Calculated properties

Q: What does DFT-HSE06 give for Sn3Pb3STe5 in Cm?
A: The calculated VBM–CBM gap is 0.58 eV.

Task: estimate the DFT-r2SCAN result for Hf$_{3}$NbZn$_{8}$ in P3m1.
Answer: mass per unit volume 10.11 g/cc, mean nearest-neighbor separation 2.651 angstrom, length of lattice vector a 5.136 angstrom, length of lattice vector c 8.282 angstrom and mean distance between the hafnium site and the 16 closest atoms 3.035 angstrom

Q: What does DFT-r2SCAN give for Ir4Ag3 in I4/mmm?
A: The mean density of states in a window of roughly ±0.2 eV centred on E$_{F}$ is 0.629 states/eV per atom.

Q: What does DFT-HSE06 give for Hf$_{2}$Ni$_{2}$Au in P4/mbm (under biaxial strain of -3% in the (100) plane)?
A: The calculated VBM–CBM gap is 0.00 eV.

Q: What does EAM (force field) give for Zr9Pd11 in I4/m (at 16 GPa)?
A: The atomic volume is 17.6 Å^3/atom.

Q: What does WC give for LuZn$_{2}$Ga in Cmcm?
A: The mean density of states in a window of roughly ±0.2 eV centred on E$_{F}$ is 0.279 states/eV per atom.

Task: estimate the MS-B86bl result for Ba$_{2}$PtPdSi$_{4}$ in Amm2.
Answer: mean density of states in a window of roughly ±0.2 eV centred on E$_{F}$ 0.322 states/eV per atom

Task: estimate the DFT-r2SCAN result for ScAuSn in P6$_{3}$/mmc.
Answer: mean density of states in a window of roughly ±0.2 eV centred on E$_{F}$ 0.371 states/eV per atom and structural energy difference relative to the P-62m form 52.11 meV atom⁻¹

Task: estimate the v2-sregTM result for MgLa$_{4}$Ag$_{2}$Zn in R-3m (+1% axial strain along [0001] at fixed cross-section).
Answer: mean density of states in a window of roughly ±0.2 eV centred on E$_{F}$ 1.189 states/eV per atom

Task: estimate the SevenNet-l3i5+D3(BJ) (machine-learned potential) result for Ca$_{4}$Ga$_{6}$O$_{12}$S in I-43m.
Answer: formation energy -2.26 eV/atom

Task: estimate the DFT-PBEsol result for W$_{2}$Fe$_{6}$SiGe$_{3}$ in I4mm (under biaxial strain of -1.2% in the (001) plane).
Answer: atomic volume 11.5 Å^3/atom

Task: estimate the rMS-RPBEl result for BaNi$_{4}$InO$_{7}$ in F-43m.
Answer: total magnetic moment per atom 0.69 μB/atom

Task: estimate the DFT-r2SCAN result for ordered Hf$_{0.75}$Ti$_{0.25}$Fe$_{2}$ in R3m (remark: doubtful).
Answer: mean density of states in a window of roughly ±0.4 eV centred on E$_{F}$ 0.507 states/eV per atom, spin polarization around the Fermi energy -4.96 % and largest atomic spin magnetic moment 2.500 Bohr magnetons

Q: What does TM give for Hf$_{3}$AuCu$_{2}$Zn$_{3}$ in P-62m?
A: The formation energy is -0.27 eV/atom.

Q: What does DFT-PBEsol give for LuFeC2 in P4/nmm?
A: The atomic volume is 10.5 Å^3/atom.

Task: estimate the HSE06+D3 result for SiCl$_{4}$ in I-43m (at p = 0.5 GPa).
Answer: electron effective mass 0.62 m_0